First-principles data

Compound, Case, Functional, Remark, Result
the reaction Al(CH3)Cl2* → Al(CH3)Cl* + Cl* on Mo(111), -, harmonic transition-state theory on optB88-vdW//rev-vdW-DF2, the same calculation in rev-vdW-DF2 missed its lab check on barriers, log10 of the forward rate coefficient in s⁻¹ at 200 °C 9.3; log10 of the forward rate coefficient in s⁻¹ at 300 °C 9.9; log10 of the forward rate coefficient in s⁻¹ at 400 °C 10.2; base-10 logarithm of the per-site reverse rate constant in s⁻¹ at 300 °C and unit coverages 8.3; reactive sticking coefficient at 300 °C (log10) 0.0
"AlN in the flat-layer P6_3/mmc-type hexagonal structure (planarity imposed), 66.7% of cation sites occupied by Ga", "zero external stress, random alloy modelled by one Ga32Al16N48 SQS", r2SCAN meta-GGA, -, a 3.298 Å; unit-cell dimension along the c axis 4.545 Å